First-principles data

- ferroelectric o-phase (Pca21) HfO2 (111) layer between two grounded Mo-terminated MoN (0001) contacts, 6 cation planes thick, NiAs-type MoN strained to fit the film, abrupt single-domain model, polarization counted from cubic fluorite, at the interface that the polarization points away from: r2SCAN+rVV10 (remark: not checked against measurements; the electrode is strained by up to 5.9%) interfacial separation (outermost film cations to first electrode plane) 2.86 angstrom, buckling of the interfacial electrode plane 0.23 angstrom, Q_Bader/A of the electrode's nearer half 2.09 e/nm², average Bader charge of the film's outermost O atoms -1.28 e, furthest extent of the film's oxygen beyond its last cation layer towards the electrode 1.16 angstrom
- a shorted capacitor of polar (Pca21) Hf0.5Zr0.5O2 (111) between Ru(0001) electrodes, 6 cation planes thick, ordered alloy, hcp Ru strained to fit the film, abrupt single-domain model, polarization counted from cubic fluorite, with La in place of all the outermost cations and 1/2 O removed for each outermost cation at its top interface, polarized away from the top interface, at the interface that the polarization points toward: r2SCAN+rVV10 (remark: not checked against measurements) interfacial separation (outermost film cations to first electrode plane) 2.82 angstrom, buckling of the interfacial electrode plane 0.17 angstrom, Q_Bader/A of the electrode's nearer half -0.63 e/nm², average Bader charge of the film's outermost O atoms -1.27 e, furthest extent of the film's oxygen beyond its last cation layer towards the electrode 0.81 angstrom
- ferroelectric o-phase (Pca21) Hf0.5Zr0.5O2 (001) layer between two grounded Ti-terminated TiB2 (0001) contacts, 8 cation planes thick, ordered alloy, AlB2-type TiB2 strained to fit the film, abrupt single-domain model, polarization counted from cubic fluorite, at the interface that the polarization points toward: r2SCAN+rVV10 (remark: not checked against measurements; the film reconstructed here) interfacial separation (outermost film cations to first electrode plane) 2.59 angstrom, buckling of the interfacial electrode plane 0.18 angstrom, Q_Bader/A of the electrode's nearer half 5.63 e/nm², average Bader charge of the film's outermost O atoms -1.39 e, furthest extent of the film's oxygen beyond its last cation layer towards the electrode 1.51 angstrom
- wurtzite Al0.67Sc0.33N(0001) film sandwiched between two Mo(110) electrodes under short-circuit boundary conditions, 8 cation planes thick, ordered alloy with zigzag chains of the rarer cation, bcc Mo strained to fit the film, abrupt single-domain model, with 2/3 N added for each outermost cation at its top interface, polarized toward the top interface, at the interface that the polarization points toward: r2SCAN+rVV10 (remark: not checked against measurements) interfacial separation (outermost film cations to first electrode plane) 3.09 angstrom, buckling of the interfacial electrode plane 0.44 angstrom, Q_Bader/A of the electrode's nearer half 5.57 e/nm², average Bader charge of the film's outermost N atoms -1.92 e, furthest extent of the film's nitrogen beyond its last cation layer towards the electrode 1.84 angstrom
- ferroelectric o-phase (Pca21) Hf0.5Zr0.5O2 (001) layer between two grounded Ti-terminated TiC (111) contacts, 8 cation planes thick, ordered alloy, rock-salt TiC strained to fit the film, abrupt single-domain model, polarization counted from cubic fluorite, at the interface that the polarization points toward: r2SCAN+rVV10 (remark: not checked against measurements; the film became distorted at an interface; the film reconstructed here) interfacial separation (outermost film cations to first electrode plane) 2.70 angstrom, buckling of the interfacial electrode plane 0.13 angstrom, Q_Bader/A of the electrode's nearer half 5.89 e/nm², average Bader charge of the film's outermost O atoms -1.39 e, furthest extent of the film's oxygen beyond its last cation layer towards the electrode 1.56 angstrom
- a shorted capacitor of polar (Pca21) Hf0.5Zr0.5O2 (111) between Au(111) electrodes, 6 cation planes thick, ordered alloy, fcc Au strained to fit the film, abrupt single-domain model, polarization counted from cubic fluorite, at the interface that the polarization points toward: r2SCAN+rVV10 (remark: not checked against measurements; the electrode is strained by up to 7.2%; an electrode reconstructed) interfacial separation (outermost film cations to first electrode plane) 3.24 angstrom, buckling of the interfacial electrode plane 1.32 angstrom, Q_Bader/A of the electrode's nearer half -1.18 e/nm², average Bader charge of the film's outermost O atoms -1.30 e, furthest extent of the film's oxygen beyond its last cation layer towards the electrode 0.87 angstrom
- a shorted capacitor of polar (Pca21) Hf0.5Zr0.5O2 (001) between Re(0001) electrodes, 8 cation planes thick, ordered alloy, hcp Re strained to fit the film, abrupt single-domain model, polarization counted from cubic fluorite, at the interface that the polarization points away from: r2SCAN+rVV10 (remark: not checked against measurements; the electrode is strained by up to 5.5%) interfacial separation (outermost film cations to first electrode plane) 2.72 angstrom, buckling of the interfacial electrode plane 0.05 angstrom, Q_Bader/A of the electrode's nearer half 2.78 e/nm², average Bader charge of the film's outermost O atoms -1.19 e, furthest extent of the film's oxygen beyond its last cation layer towards the electrode 1.32 angstrom
- wurtzite Al0.67Sc0.33N(0001) film sandwiched between two Al(111) electrodes under short-circuit boundary conditions, 6 cation planes thick, ordered alloy with zigzag chains of the rarer cation, fcc Al strained to fit the film, abrupt single-domain model, at the interface that the polarization points toward: r2SCAN+rVV10 (remark: not checked against measurements; an electrode reconstructed) interfacial separation (outermost film cations to first electrode plane) 2.69 angstrom, buckling of the interfacial electrode plane 0.08 angstrom, Q_Bader/A of the electrode's nearer half -2.94 e/nm², average Bader charge of the film's outermost N atoms -2.24 e, furthest extent of the film's nitrogen beyond its last cation layer towards the electrode -0.53 angstrom
- a shorted capacitor of polar (Pca21) HfO2 (111) between Si-ended CoSi2(111) electrodes, 6 cation planes thick, fluorite-type CoSi2 strained to fit the film, abrupt single-domain model, polarization counted from cubic fluorite, at the interface that the polarization points away from: r2SCAN+rVV10 (remark: not checked against measurements; the electrode is strained by up to 5.3%) interfacial separation (outermost film cations to first electrode plane) 2.63 angstrom, buckling of the interfacial electrode plane 0.44 angstrom, Q_Bader/A of the electrode's nearer half 2.83 e/nm², average Bader charge of the film's outermost O atoms -1.39 e, furthest extent of the film's oxygen beyond its last cation layer towards the electrode 1.17 angstrom
- shorted metal-ferroelectric-metal structure of Pca2_1 Hf0.5Zr0.5O2(001) with Mo(110) as top and bottom electrodes, 8 cation planes thick, ordered alloy, bcc Mo strained to fit the film, abrupt single-domain model, polarization counted from cubic fluorite, with 1/2 O removed and 1/2 N added for each outermost cation at its top interface, polarized away from the top interface, at the interface that the polarization points toward: r2SCAN+rVV10 (remark: not checked against measurements; the film reconstructed here) interfacial separation (outermost film cations to first electrode plane) 2.57 angstrom, buckling of the interfacial electrode plane 0.32 angstrom, Q_Bader/A of the electrode's nearer half 0.37 e/nm², average Bader charge of the film's outermost O atoms -1.26 e, furthest extent of the film's oxygen beyond its last cation layer towards the electrode 1.09 angstrom
- shorted metal-ferroelectric-metal structure of Pca2_1 Hf0.5Zr0.5O2(001) with V(110) as top and bottom electrodes, 8 cation planes thick, ordered alloy, bcc V strained to fit the film, abrupt single-domain model, polarization counted from cubic fluorite, at the interface that the polarization points away from: r2SCAN+rVV10 (remark: not checked against measurements) interfacial separation (outermost film cations to first electrode plane) 2.70 angstrom, buckling of the interfacial electrode plane 0.31 angstrom, Q_Bader/A of the electrode's nearer half 4.70 e/nm², average Bader charge of the film's outermost O atoms -1.36 e, furthest extent of the film's oxygen beyond its last cation layer towards the electrode 1.46 angstrom
- (0001)-oriented wurtzite-type AlN between Ti-terminated TiB2(0001) electrodes at zero bias, 8 cation planes thick, AlB2-type TiB2 strained to fit the film, abrupt single-domain model, at the interface that the polarization points away from: r2SCAN+rVV10 (remark: not checked against measurements) interfacial separation (outermost film cations to first electrode plane) 2.27 angstrom, buckling of the interfacial electrode plane 0.00 angstrom, Q_Bader/A of the electrode's nearer half 6.70 e/nm², average Bader charge of the film's outermost N atoms -2.35 e, furthest extent of the film's nitrogen beyond its last cation layer towards the electrode 0.64 angstrom
- wurtzite Al0.67Sc0.33N(0001) film sandwiched between two Pt(111) electrodes under short-circuit boundary conditions, 8 cation planes thick, ordered alloy with zigzag chains of the rarer cation, fcc Pt strained to fit the film, abrupt single-domain model, with 1/3 N added for each outermost cation at its top interface, polarized toward the top interface, at the interface that the polarization points toward: r2SCAN+rVV10 (remark: not checked against measurements) interfacial separation (outermost film cations to first electrode plane) 2.71 angstrom, buckling of the interfacial electrode plane 0.13 angstrom, Q_Bader/A of the electrode's nearer half -1.57 e/nm², average Bader charge of the film's outermost N atoms -1.90 e, furthest extent of the film's nitrogen beyond its last cation layer towards the electrode 1.72 angstrom
- shorted metal-ferroelectric-metal structure of Pca2_1 Hf0.5Zr0.5O2(001) with W(110) as top and bottom electrodes, 8 cation planes thick, ordered alloy, at +1% biaxial strain, bcc W strained to fit the film, abrupt single-domain model, polarization counted from cubic fluorite, at the interface that the polarization points away from: r2SCAN+rVV10 (remark: not checked against measurements) interfacial separation (outermost film cations to first electrode plane) 2.78 angstrom, buckling of the interfacial electrode plane 0.22 angstrom, Q_Bader/A of the electrode's nearer half 3.26 e/nm², average Bader charge of the film's outermost O atoms -1.25 e, furthest extent of the film's oxygen beyond its last cation layer towards the electrode 1.49 angstrom
- tetragonal BaTiO3(001) thin film (space group P4mm) with platinum (001) top and bottom electrodes shorted together, 17 cation planes thick, ending in BaO, at -1% biaxial strain, fcc Pt strained to fit the film, abrupt single-domain model, at the interface that the polarization points toward: r2SCAN+rVV10 (remark: not checked against measurements) interfacial separation (outermost film cations to first electrode plane) 3.13 angstrom, buckling of the interfacial electrode plane 0.02 angstrom, Q_Bader/A of the electrode's nearer half -1.97 e/nm², average Bader charge of the film's outermost O atoms -1.23 e, furthest extent of the film's oxygen beyond its last cation layer towards the electrode -0.23 angstrom
- a shorted capacitor of wurtzite Al0.67Sc0.33N (0001) between SrO-ended SrNbO3(001) electrodes, 8 cation planes thick, ordered alloy with zigzag chains of the rarer cation, cubic perovskite SrNbO3 strained to fit the film, abrupt single-domain model, at the interface that the polarization points away from: r2SCAN+rVV10 (remark: not checked against measurements; an electrode reconstructed) interfacial separation (outermost film cations to first electrode plane) 2.92 angstrom, buckling of the interfacial electrode plane 0.60 angstrom, Q_Bader/A of the electrode's nearer half 2.77 e/nm², average Bader charge of the film's outermost N atoms -2.15 e, furthest extent of the film's nitrogen beyond its last cation layer towards the electrode 0.73 angstrom
- a shorted capacitor of tetragonal (P4mm) BaTiO3 (001) between Rh(001) electrodes, 17 cation planes thick, ending in BaO, fcc Rh strained to fit the film, abrupt single-domain model, at the interface that the polarization points toward: r2SCAN+rVV10 (remark: not checked against measurements) interfacial separation (outermost film cations to first electrode plane) 3.11 angstrom, buckling of the interfacial electrode plane 0.07 angstrom, Q_Bader/A of the electrode's nearer half -1.49 e/nm², average Bader charge of the film's outermost O atoms -1.23 e, furthest extent of the film's oxygen beyond its last cation layer towards the electrode -0.16 angstrom
- a shorted capacitor of polar (Pca21) Hf0.5Zr0.5O2 (001) between Si-ended CoSi2(001) electrodes, 8 cation planes thick, ordered alloy, fluorite-type CoSi2 strained to fit the film, abrupt single-domain model, polarization counted from cubic fluorite, with 1 O removed for each outermost cation at its top interface, polarized away from the top interface, at the interface that the polarization points away from: r2SCAN+rVV10 (remark: not checked against measurements; the electrode is strained by up to 5.1%) interfacial separation (outermost film cations to first electrode plane) 2.32 angstrom, buckling of the interfacial electrode plane 0.09 angstrom, Q_Bader/A of the electrode's nearer half -4.83 e/nm²
- hexagonal wurtzite Al0.67Sc0.33N(0001) slab between the N-terminated (111) surfaces of two ZrN electrodes shorted together, 8-cation-layer film, minority cations ordered in zigzag chains, rocksalt ZrN electrodes strained to the film lattice, monodomain with sharp interfaces, at the contact where P points toward the electrode: r2SCAN+rVV10 (remark: not checked against measurements; an electrode reconstructed) interfacial separation (outermost film cations to first electrode plane) 1.99 angstrom, buckling of the interfacial electrode plane 0.03 angstrom, Q_Bader/A of the electrode's nearer half -4.88 e/nm², average Bader charge of the film's outermost N atoms -2.22 e, furthest extent of the film's nitrogen beyond its last cation layer towards the electrode -0.47 angstrom
- ferroelectric o-phase (Pca21) Hf0.5Zr0.5O2 (001) layer between two grounded Ti-terminated TiN (111) contacts, 10 cation planes thick, ordered alloy, rock-salt TiN strained to fit the film, abrupt single-domain model, polarization counted from cubic fluorite, at the interface that the polarization points toward: r2SCAN+rVV10 (remark: not checked against measurements; the film became distorted at an interface; the film reconstructed here) interfacial separation (outermost film cations to first electrode plane) 2.63 angstrom, buckling of the interfacial electrode plane 0.21 angstrom, Q_Bader/A of the electrode's nearer half 5.90 e/nm², average Bader charge of the film's outermost O atoms -1.41 e, furthest extent of the film's oxygen beyond its last cation layer towards the electrode 1.54 angstrom
- a shorted capacitor of polar (Pca21) HfO2 (001) between Mo(110) electrodes, 6 cation planes thick, bcc Mo strained to fit the film, abrupt single-domain model, polarization counted from cubic fluorite, at the interface that the polarization points away from: r2SCAN+rVV10 (remark: not checked against measurements) interfacial separation (outermost film cations to first electrode plane) 2.80 angstrom, buckling of the interfacial electrode plane 0.27 angstrom, Q_Bader/A of the electrode's nearer half 3.17 e/nm², average Bader charge of the film's outermost O atoms -1.24 e, furthest extent of the film's oxygen beyond its last cation layer towards the electrode 1.49 angstrom
- tetragonal-phase (P4mm) BaTiO3(001) with SrO-terminated SrRuO3(001) top and bottom contacts shorted together, 17 cation planes thick, ending in TiO2, cubic perovskite SrRuO3 strained to fit the film, abrupt single-domain model, with Zr in place of all the outermost cations at its top interface, polarized away from the top interface, at the interface that the polarization points toward: r2SCAN+rVV10 (remark: not checked against measurements) interfacial separation (outermost film cations to first electrode plane) 1.88 angstrom, buckling of the interfacial electrode plane 0.10 angstrom, Q_Bader/A of the electrode's nearer half 0.80 e/nm², average Bader charge of the film's outermost O atoms -1.31 e, furthest extent of the film's oxygen beyond its last cation layer towards the electrode -0.07 angstrom
- tetragonal PbTiO3(001) thin film (space group P4mm) with platinum (001) top and bottom electrodes shorted together, 17 cation planes thick, ending in TiO2, fcc Pt strained to fit the film, abrupt single-domain model, with Hf in place of all the outermost cations at its top interface, polarized away from the top interface, at the interface that the polarization points away from: r2SCAN+rVV10 (remark: not checked against measurements) interfacial separation (outermost film cations to first electrode plane) 2.62 angstrom, buckling of the interfacial electrode plane 0.00 angstrom, Q_Bader/A of the electrode's nearer half 1.97 e/nm², average Bader charge of the film's outermost O atoms -1.17 e, furthest extent of the film's oxygen beyond its last cation layer towards the electrode 0.53 angstrom
- tetragonal-phase (P4mm) KNbO3(001) with SrO-terminated SrVO3(001) top and bottom contacts shorted together, 17 cation planes thick, ending in NbO2, cubic perovskite SrVO3 strained to fit the film, abrupt single-domain model, at the interface that the polarization points toward: r2SCAN+rVV10 (remark: not checked against measurements) interfacial separation (outermost film cations to first electrode plane) 2.05 angstrom, buckling of the interfacial electrode plane 0.08 angstrom, Q_Bader/A of the electrode's nearer half 0.54 e/nm², average Bader charge of the film's outermost O atoms -1.29 e, furthest extent of the film's oxygen beyond its last cation layer towards the electrode 0.11 angstrom